First-principles data

| Formula | Space group | measured | Theory | Calculated band gap [eV] |
|---|---|---|---|---|
| Li<sub>2</sub>PtF<sub>6</sub> (lithium hexafluoroplatinate(IV)) | P4<sub>2</sub>/mnm, No. 136 | - | hybrid DFT (HSE06) | 4.80 |
| Rb<sub>2</sub>Ni<sub>2</sub>ZrSe<sub>4</sub> | P-1, No. 2 | - | hybrid DFT (HSE06) | 0.50 |
| Fr<sub>2</sub>KCmF<sub>6</sub> | I4/m, No. 87 | - | hybrid DFT (HSE06) | 5.65 |
| Ra<sub>2</sub>CaOsO<sub>6</sub> | Fm-3m, No. 225 | - | hybrid DFT (HSE06) | 1.07 |
| BaLa<sub>2</sub>ZnS<sub>5</sub> | I4/mcm, No. 140 | - | GW (G0W0@r2SCAN) | 2.70 |
| ZnSnP<sub>2</sub> (zinc tin diphosphide) | P-4m2, No. 115 | ZnSnP2 (I-42d): band gap = 1.66 eV | hybrid DFT (HSE06) | 1.29 |
| Cr<sub>2</sub>V<sub>4</sub>S<sub>9</sub> | C2/c, No. 15 | - | hybrid DFT (HSE06) | 0.43 |
| K<sub>2</sub>Bi<sub>2</sub>SnSe<sub>6</sub> | P-31m, No. 162 | - | hybrid DFT (HSE06) | 1.30 |